Simulation summary

Formula	Symmetry	Functional	Result
RuSi2	Cmce	r2SCAN shifted to the HSE06 gap	long-wavelength refractive index 4.10; high-frequency dielectric constant 16.8; refractive index at 589 nm 5.24; long-wavelength Δn 0.134; double refraction for 589 nm light 0.326; E_onset (direct absorption, α = 1/μm) 1.72 eV
UGaKBr6	P-31c	r2SCAN+U shifted to the HSE06 gap	long-wavelength refractive index 1.83; high-frequency dielectric constant 3.34; refractive index at 589 nm 1.89; long-wavelength Δn 0.062; double refraction for 589 nm light 0.085; E_onset (direct absorption, α = 1/μm) 2.64 eV
ZrSnS4	Pmn21	r2SCAN+rVV10 shifted to the HSE06 gap	long-wavelength refractive index 2.83; high-frequency dielectric constant 7.98; refractive index at 589 nm 3.33; long-wavelength Δn 0.398; double refraction for 589 nm light 0.771; E_onset (direct absorption, α = 1/μm) 1.73 eV
C11H10O3N2S	Cm	r2SCAN+rVV10 shifted to the HSE06 gap	long-wavelength refractive index 1.73; high-frequency dielectric constant 2.98; refractive index at 589 nm 1.76; long-wavelength Δn 0.064; double refraction for 589 nm light 0.072; Vd 37
C4H3N3O4	P21/c	r2SCAN+rVV10 shifted to the HSE06 gap	long-wavelength refractive index 1.83; high-frequency dielectric constant 3.36; refractive index at 589 nm 1.90; long-wavelength Δn 0.468; double refraction for 589 nm light 0.536; Vd 15
Hg2KO2I	P6222	r2SCAN+rVV10 shifted to the HSE06 gap	long-wavelength refractive index 2.10; high-frequency dielectric constant 4.40; refractive index at 589 nm 2.19; long-wavelength Δn 0.210; double refraction for 589 nm light 0.245; Vd 16
ErLaS3	P21/m	r2SCAN shifted to the HSE06 gap	long-wavelength refractive index 2.56; high-frequency dielectric constant 6.55; refractive index at 589 nm 2.75; long-wavelength Δn 0.016; double refraction for 589 nm light 0.026; E_onset (direct absorption, α = 1/μm) 2.41 eV
BaCrP2O8	P-3	r2SCAN+U shifted to the HSE06 gap	long-wavelength refractive index 1.99; high-frequency dielectric constant 3.97; refractive index at 589 nm 2.47; long-wavelength Δn 0.030; double refraction for 589 nm light 0.322; E_onset (direct absorption, α = 1/μm) 2.15 eV
UCm6O12	R-3	r2SCAN shifted to the HSE06 gap	long-wavelength refractive index 2.12; high-frequency dielectric constant 4.49; refractive index at 589 nm 2.18; long-wavelength Δn 0.032; double refraction for 589 nm light 0.033; E_onset (direct absorption, α = 1/μm) 2.66 eV
Cr5InS8	P1	r2SCAN shifted to the HSE06 gap	long-wavelength refractive index 3.23; high-frequency dielectric constant 10.4; refractive index at 589 nm 4.09; long-wavelength Δn 0.250; double refraction for 589 nm light 0.246; E_onset (direct absorption, α = 1/μm) 1.78 eV
HfSc3Rb3S8	R-3m	r2SCAN+rVV10 shifted to the HSE06 gap	long-wavelength refractive index 2.29; high-frequency dielectric constant 5.25; refractive index at 589 nm 2.44; long-wavelength Δn 0.169; double refraction for 589 nm light 0.238; E_onset (direct absorption, α = 1/μm) 3.39 eV
Ca3Si8P14	P21/c	r2SCAN shifted to the HSE06 gap	long-wavelength refractive index 3.09; high-frequency dielectric constant 9.56; refractive index at 589 nm 3.58; long-wavelength Δn 0.098; double refraction for 589 nm light 0.217; E_onset (direct absorption, α = 1/μm) 2.15 eV
Cs3PuO4(OH)2·H2O	P21/c	r2SCAN shifted to the HSE06 gap	long-wavelength refractive index 1.76; high-frequency dielectric constant 3.08; refractive index at 589 nm 1.79; long-wavelength Δn 0.111; double refraction for 589 nm light 0.120; Vd 28
ZnLiFrS2	I-4m2	r2SCAN shifted to the HSE06 gap	long-wavelength refractive index 2.10; high-frequency dielectric constant 4.42; refractive index at 589 nm 2.18; long-wavelength Δn 0.050; double refraction for 589 nm light 0.058; Vd 19
Pt2SeS3	C2/m	r2SCAN+rVV10 shifted to the HSE06 gap	long-wavelength refractive index 3.45; high-frequency dielectric constant 11.9; refractive index at 589 nm 4.56; long-wavelength Δn 0.582; double refraction for 589 nm light 0.960; E_onset (direct absorption, α = 1/μm) 1.84 eV
GeNTe	Cm	r2SCAN+rVV10 shifted to the HSE06 gap	long-wavelength refractive index 2.72; high-frequency dielectric constant 7.42; refractive index at 589 nm 3.15; long-wavelength Δn 0.471; double refraction for 589 nm light 0.679; E_onset (direct absorption, α = 1/μm) 2.38 eV
Rb4Ce3ScS8	R-3m	r2SCAN+rVV10 shifted to the HSE06 gap	long-wavelength refractive index 2.03; high-frequency dielectric constant 4.11; refractive index at 589 nm 2.09; long-wavelength Δn 0.099; double refraction for 589 nm light 0.120; Vd 20
CaCl2·2H2O	Pbcn	r2SCAN+rVV10 shifted to the HSE06 gap	long-wavelength refractive index 1.59; high-frequency dielectric constant 2.53; refractive index at 589 nm 1.61; long-wavelength Δn 0.004; double refraction for 589 nm light 0.004; Vd 54
Na2MgGeCl6	R3	r2SCAN shifted to the HSE06 gap	long-wavelength refractive index 1.83; high-frequency dielectric constant 3.35; refractive index at 589 nm 1.88; long-wavelength Δn 0.004; double refraction for 589 nm light 0.003; Vd 23
AlNiLa3S7	P63	r2SCAN shifted to the HSE06 gap	long-wavelength refractive index 2.41; high-frequency dielectric constant 5.82; refractive index at 589 nm 2.53; long-wavelength Δn 0.012; double refraction for 589 nm light 0.034; Vd 14
Pa2Y2Se7	Imm2	r2SCAN shifted to the HSE06 gap	long-wavelength refractive index 4.17; high-frequency dielectric constant 17.4; refractive index at 589 nm 3.43; long-wavelength Δn 1.693; double refraction for 589 nm light 0.464; E_onset (direct absorption, α = 1/μm) 0.48 eV
HgCaSrP2	Cmc21	r2SCAN+rVV10 shifted to the HSE06 gap	long-wavelength refractive index 3.10; high-frequency dielectric constant 9.59; refractive index at 589 nm 3.76; long-wavelength Δn 0.077; double refraction for 589 nm light 0.384; E_onset (direct absorption, α = 1/μm) 1.44 eV
CdGa4As4Se	R3m	r2SCAN shifted to the HSE06 gap	long-wavelength refractive index 3.17; high-frequency dielectric constant 10.0; refractive index at 589 nm 3.61; long-wavelength Δn 0.011; double refraction for 589 nm light 0.007; E_onset (direct absorption, α = 1/μm) 1.23 eV
TlU(AsO4)2	P-3m1	r2SCAN+U shifted to the HSE06 gap	long-wavelength refractive index 1.82; high-frequency dielectric constant 3.33; refractive index at 589 nm 1.87; long-wavelength Δn 0.061; double refraction for 589 nm light 0.064; Vd 26
U3SrBa4O12	C2	r2SCAN+U shifted to the HSE06 gap	long-wavelength refractive index 2.01; high-frequency dielectric constant 4.06; refractive index at 589 nm 2.07; long-wavelength Δn 0.061; double refraction for 589 nm light 0.091; E_onset (direct absorption, α = 1/μm) 1.98 eV
ULuBa2O6	I4/m	r2SCAN+U shifted to the HSE06 gap	long-wavelength refractive index 2.00; high-frequency dielectric constant 4.02; refractive index at 589 nm 2.04; long-wavelength Δn 0.020; double refraction for 589 nm light 0.021; Vd 37
AlSeCl	C2/m	r2SCAN+rVV10 shifted to the HSE06 gap	long-wavelength refractive index 1.99; high-frequency dielectric constant 3.98; refractive index at 589 nm 2.05; long-wavelength Δn 0.085; double refraction for 589 nm light 0.103; Vd 26
LiIO2F2	Cmcm	r2SCAN shifted to the HSE06 gap	long-wavelength refractive index 1.78; high-frequency dielectric constant 3.17; refractive index at 589 nm 1.81; long-wavelength Δn 0.242; double refraction for 589 nm light 0.263; Vd 36
C10H10F6N2Ti	Ibam	r2SCAN+rVV10 shifted to the HSE06 gap	long-wavelength refractive index 1.77; high-frequency dielectric constant 3.12; refractive index at 589 nm 1.82; long-wavelength Δn 0.315; double refraction for 589 nm light 0.359; Vd 21
RbK2IrH6	Fm-3m	r2SCAN shifted to the HSE06 gap with spin–orbit coupling	long-wavelength refractive index 1.79; high-frequency dielectric constant 3.21; refractive index at 589 nm 1.83; Vd 29; E_onset (direct absorption, α = 1/μm) 5.17 eV; calculated blueshift of the absorption onset from the bandgap 0.77 eV
NpNa2Cs2S4	C2/m	r2SCAN+rVV10 shifted to the HSE06 gap	long-wavelength refractive index 2.05; high-frequency dielectric constant 4.19; refractive index at 589 nm 2.14; long-wavelength Δn 0.092; double refraction for 589 nm light 0.119; Vd 14
GaCoDy3Se7	P63	r2SCAN shifted to the HSE06 gap	long-wavelength refractive index 2.66; high-frequency dielectric constant 7.06; refractive index at 589 nm 2.88; long-wavelength Δn 0.076; double refraction for 589 nm light 0.191; E_onset (direct absorption, α = 1/μm) 2.30 eV